compound; space group; theory; volume [Å³ per atom]
Li2GaAlO4; I-4; LDA+U; 10.0